Calculated properties

HSE06@PBE run on W3MoS2Se6 (space group Pm), +4.5% uniaxial deformation along [010] finished: theoretical band gap = 1.2 eV
HSE06 run on 3R-MoS2 (space group R3m) finished: theoretical smallest direct gap = 2.259 eV
PBEsol run on PtNi3Ge4 (space group P4/mmm), under an applied pressure of 10 GPa finished: change in volume = -5.466 %
r²SCAN run on Ca3Pb (space group Pm-3m) finished: volume = 32 Å³ per atom